Computed values

At the PBEsol level, In substituting for Ag (6-fold site) in YAg5 in F-43m (1 in 20) shows a substitution energy E_sub of -0.32 eV. At the rMS-RPBEl level, K substituting for Ba in BaTeSe2 in P4mm (1 in 8) (remark: doubtful: it includes the strain energy of another functional's geometry) shows a substitution energy E_sub of 2.17 eV. According to PBEsol, a boron substitutional on nitrogen (site 2 of 2) in hexagonal Ta₅CN₄ in P-6m2, no. 187 (1 in 16) has a substitution energy E_sub of 3.26 eV. At the HSE06 level, a silver substitutional on cadmium in monoclinic Cu₂CdGeSe₄ in Pc, no. 7 (1 in 4) shows a substitution energy E_sub of 1.57 eV.